First-principles data

r²SCAN + transition-state theory with r²SCAN vibrations predicts that the Ni vacancy on Si-terminated fluorite NiSi2(311) (ideal cut, lowest-energy termination) (remark: this method missed its lab check on pure metals' adatoms; its lowest form is Si vacancy plus Si on Ni's site; a lower path may exist; a lower form of the defect may exist; may depend on the cell's size; this ideal face wouldn't be stable in equilibrium) has a log10 of the defect's own diffusion coefficient in cm²/s at 300 °C (along [0-11]) of -16.8.